First-principles data

Calculations on Ta2RuCoSi2 in R-3m, rhombohedral with DFT-PBEsol yield a mean density of states in a window of roughly ±0.2 eV centred on E_F of 0.800 states/eV per atom, a Hill shear modulus of 40.54 GPa, an E_Hill of 113.9 GPa, a C11 of 222.5 GPa, a C12 of 193.3 GPa and a C13 of 171.7 GPa.